Computed values

| Compound | Space group | Method | Result |
|---|---|---|---|
| IrNiSi | Pnma | r2SCAN meta-GGA | electrical resistivity of a square nanowire 8 nm wide at 300 K (r2SCAN) 56.2 micro-ohm cm |
| CdCu2Se2SiTe2 | Fmm2 | strained cells' levels (r2SCAN, without spin-orbit coupling) | deformation potential Ξ of the conduction band 4.6 eV |
| Mg2VO3 | P-3m1 | r2SCAN+U with independent particles and r2SCAN+U's gap | high-frequency dielectric constant ε_∞ in the independent-particle approximation 3.84; absorption coefficient at 589 nm 0.00 per μm; theoretical maximum solar cell efficiency for a film 30 nm thick 0.47 % |
| Ba2ZnWO6 | Fm-3m | HSE06 hybrid DFT | calculated lowest direct bandgap 4.56 eV |